wurtzite BeSe | hybrid DFT (HSE06) | theoretical minimum direct band gap: 4.96 eV | theoretical SOC-corrected band gap: 3.99 eV; vs experimental value: BeSe (F-43m): band gap = 4.2 eV; BeSe (zincblende, F-43m): smallest direct gap = 5.5 eV (direct gap at zone centre)